When a Ni-on-Ru substitution (next to 3 La and 6 Mg) in MgLaRu (space group P31m) (on 1 of 9 sublattice sites) is calculated with GGA-PBEsol, the energy of substitution is -0.8 eV. We ran r²SCAN on Te substituting for Br (site 2 of 2) in Tl2InBiBr6 (space group R3) (1 in 18) and found that its energy of substitution is 1.7 eV. When a Sr-on-Y substitution in Y3AuAl3Ge2 (space group P31m) (on 1 of 9 sublattice sites) is calculated with r2SCAN+D3(BJ)-ATM, the energy of substitution is 0.9 eV. We ran HSE on a Sn-on-In substitution in Mg2CuInSe4 (space group Cm) (on 1 of 6 sublattice sites) (remark: doubtful: it includes the strain energy of another functional's geometry) and found that its energy of substitution is 1.4 eV. When Pb substituting for Al in Nb3Mo3PtAl (space group R3) (1 in 4) is calculated with rev-vdW-DF2 (remark: doubtful: it includes the strain energy of another functional's geometry), the energy of substitution is 2.4 eV. When Si substituting for Ga in MgLaPd2Ga (space group I-4m2) (1 in 5) is calculated with PET-MAD-S 1.6 (machine-learned potential), the energy of substitution is 0.0 eV. We ran r²SCAN on an Ag-on-Mg substitution in ordered MgSnP1.5As0.5 (space group C2) (on 1 of 12 sublattice sites) and found that its energy of substitution is 2.4 eV. We ran PET-OMAD-S (machine-learned potential) on a S-on-As substitution (site 1 of 2) in ordered Ga0.5Al0.5As0.75Sb0.25 (space group Cmm2) (on 1 of 12 sublattice sites) and found that its energy of substitution is -0.5 eV. When a Cd-on-Nb substitution in M-YNbO4 (on 1 of 4 sublattice sites) is calculated with BLYP (remark: doubtful: it includes the strain energy of another functional's geometry), the energy of substitution is 10.9 eV. We ran r2SCAN+SOC on a P-on-S substitution (site 1 of 2) in La4PtSeS2 (space group P2/m) (on 1 of 8 sublattice sites) (remark: doubtful: it includes the strain energy of another functional's geometry) and found that its energy of substitution is 1.2 eV. When As substituting for Mo in A15 Mo3Al (space group Pm-3n) (1 in 24) is calculated with PET-OMAD-S (machine-learned potential), the energy of substitution is 1.4 eV. When N substituting for Ge in GeSi5 (space group Pmn21) (1 in 4) is calculated with SCAN+rVV10 (remark: doubtful: it includes the strain energy of another functional's geometry), the energy of substitution is 1.1 eV. We ran DFT-LDA on As substituting for Se (site 5 of 5) in In3Ga5Se5S3 (space group P3m1) (1 in 15) (remark: doubtful: it includes the strain energy of another functional's geometry) and found that its energy of substitution is 1.8 eV. We ran r²SCAN on C substituting for N (next to 6 Hf) in Hf3ZrN4 (space group P-6m2) (1 in 16) and found that its energy of substitution is 1.9 eV. We ran AM05 on a K-on-La substitution (next to 4 Cu, 10 Ge and 1 Pt) in La2PtCuGe4 (space group C2) (on 1 of 8 sublattice sites) (remark: doubtful: it includes the strain energy of another functional's geometry) and found that its energy of substitution is 2.7 eV. When W substituting for Pd in Pd2B (space group Pnnm) (1 in 16) is calculated with GGA-PBEsol, the energy of substitution is 2.1 eV. We ran r²SCAN on a Si-on-Ge substitution in ThGe (space group Fm-3m) (on 1 of 16 sublattice sites) and found that its energy of substitution is 0.4 eV. We ran r²SCAN on an As-on-S substitution in ordered Mg0.5Hg0.5S (space group I-42d) (on 1 of 16 sublattice sites) and found that its energy of substitution is 2.5 eV. When a Zn-on-Au substitution (site 1 of 3) in La2Au4Al3Si (space group P-4m2) (on 1 of 16 sublattice sites) is calculated with r2SCAN+D3(BJ)-ATM+SOC (remark: doubtful: it includes the strain energy of another functional's geometry), the energy of substitution is 0.6 eV. We ran MACE-MPA-0 (machine-learned potential) on a Co-on-Cu substitution (site 3 of 6) in AgCu2 (space group Cm) (on 1 of 24 sublattice sites) and found that its energy of substitution is 0.8 eV. When an In-on-Ga substitution in GaAl5 (space group P-6m2) (on 1 of 4 sublattice sites) is calculated with HSE (remark: doubtful: it includes the strain energy of another functional's geometry), the energy of substitution is 0.5 eV. We ran GGA-PBEsol on a Fe-on-Cu substitution in Cu2Cr3SbS8 (space group R-3m) (on 1 of 4 sublattice sites) and found that its energy of substitution is 0.5 eV. We ran HSE on a Ba-on-Mg substitution (12-fold site) in MgB7 (space group Imma) (on 1 of 4 sublattice sites) (remark: doubtful: it includes the strain energy of another functional's geometry) and found that its energy of substitution is 7.8 eV. We ran BLYP on N substituting for O (site 2 of 2) in LaScBi2O6 (space group R3) (1 in 24) (remark: doubtful: it includes the strain energy of another functional's geometry) and found that its energy of substitution is 4.8 eV.